Calculated properties

- chalcopyrite lithium indium diselenide(110) surface, film 8.4 angstroms in thickness: MACE-MPA-0 (machine-learned potential) surface energy γ 0.39 J m⁻²
- lutetium nickel borocarbide(100) surface (I4/mmm, tetragonal), film 3.4 angstroms in thickness: DFT-PBEsol surface energy γ 2.44 J m⁻²